Calculated properties

| Compound | Symmetry | Functional | Ordinary-ray index of refraction at a wavelength of 589 nm | n_c(589 nm) |
|---|---|---|---|---|
| CsGdTeSe | P6_3mc | r²SCAN+rVV10 shifted to the HSE06 gap | 2.77 | 2.55 |